Calculated properties

At the r2SCAN+U level, Co2F7Li4O (Pc) shows a distance between the nearest cobalt and oxygen atoms of 1.74 Å and a distance between the nearest lithium and fluorine atoms of 1.89 Å.